Simulation summary

With r2SCAN+rVV10, we obtain for the band of the bend of OH bonded to Si (mixed with the motion of the slab's own bonds; the lower in wavenumber of 2 such; one mode per cell) at the reacting site after the step Ru(chd)(CO)3 → Ru(chd)(CO)2* + CO (chd = 1,3-cyclohexadiene) on alpha-cristobalite SiO2 (101) surface carrying 4.9 × 10¹⁴ single silanols/cm² (1.6 nm² surface cell) (remark: such values missed their lab check in r2SCAN+rVV10; the product may have lower forms) a harmonic vibrational frequency of 861 cm⁻¹.